Simulation summary

| Crystal | System | Theory | Mean Born effective charge of Zn (perpendicular to c) [e] | Mean Born effective charge of Zn (along c) [e] | Mean Born effective charge of Sc (perpendicular to c) [e] | Mean Born effective charge of Sc (along c) [e] | Mean Born effective charge of O (perpendicular to c) [e] | Mean Born effective charge of O (along c) [e] |
|---|---|---|---|---|---|---|---|---|
| scandium-doped wurtzite ZnO (8.33% of the cation sites) with 4.17% compensating cation vacancies | stress-free, Zn$_{42}$Sc$_{4}$O$_{48}$ SQS supercell, one configuration | r2SCAN+rVV10 | 2.07 | 2.10 | 3.22 | 3.55 | -2.08 | -2.14 |